Calculated properties

| compound | space group | functional | result |
|---|---|---|---|
| PaBr11 | P-1 | r2SCAN+rVV10 | average partial charge on protactinium by Bader partitioning 2.42 e; average partial charge on bromine by Bader partitioning -0.22 e |
| Cu2NaK2Cl6 | C2/m | r2SCAN+U+rVV10 | average partial charge on potassium by Bader partitioning 0.88 e; average partial charge on sodium by Bader partitioning 0.88 e; average partial charge on copper by Bader partitioning 0.75 e; average partial charge on chlorine by Bader partitioning -0.69 e |
| MoPaNa2O6 | C2/m | r²SCAN | average partial charge on sodium by Bader partitioning 0.89 e; average partial charge on protactinium by Bader partitioning 2.94 e; average partial charge on molybdenum by Bader partitioning 2.66 e; average partial charge on oxygen by Bader partitioning -1.23 e |
| Ni25Ge9 | P-3 | r²SCAN | average partial charge on nickel by Bader partitioning -0.05 e; average partial charge on germanium by Bader partitioning 0.14 e |
| Cs5SiP3 | Pnma | r2SCAN+rVV10 | average partial charge on cesium by Bader partitioning 0.70 e; average partial charge on silicon by Bader partitioning 1.71 e; average partial charge on phosphorus by Bader partitioning -1.74 e |
| IrBa3N3 | P63/m | r²SCAN | average partial charge on barium by Bader partitioning 1.25 e; average partial charge on iridium by Bader partitioning 0.51 e; average partial charge on nitrogen by Bader partitioning -1.37 e |
| Tl2HgSnCl4 | C2/m | r2SCAN+rVV10 | average partial charge on thallium by Bader partitioning 0.71 e; average partial charge on mercury by Bader partitioning 0.04 e; average partial charge on tin by Bader partitioning 1.34 e; average partial charge on chlorine by Bader partitioning -0.70 e |
| InTe2 | Cmcm | r2SCAN+rVV10 | average partial charge on indium by Bader partitioning 0.87 e; average partial charge on tellurium by Bader partitioning -0.44 e |
| vanadium(III) metaphosphate | P212121 | r2SCAN+U | average partial charge on vanadium by Bader partitioning 2.09 e; average partial charge on phosphorus by Bader partitioning 3.88 e; average partial charge on oxygen by Bader partitioning -1.53 e |
| Bi3AuPd4Sr2 | P-4m2 | r2SCAN+rVV10 | average partial charge on strontium by Bader partitioning 1.45 e; average partial charge on palladium by Bader partitioning -0.58 e; average partial charge on gold by Bader partitioning -0.55 e; average partial charge on bismuth by Bader partitioning -0.01 e |
| C4H4B2N20 | P-1 | r2SCAN+rVV10 | average partial charge on carbon by Bader partitioning 0.57 e; average partial charge on hydrogen by Bader partitioning 0.19 e; average partial charge on boron by Bader partitioning 2.31 e; average partial charge on nitrogen by Bader partitioning -0.38 e |
| Rh2Fe | Cm | r²SCAN | average partial charge on iron by Bader partitioning 0.58 e; average partial charge on rhodium by Bader partitioning -0.29 e |